Q: What does DFT-r2SCAN give for Ag2Rh5 (I4/mmm, #139)?
A: The DOS near E_F (about ±0.2 eV) is 1.117 states/eV per atom.

Task: estimate the SCAN result for Ge5Si3 (P-43m, #215).
Answer: calculated bandgap 0.57 eV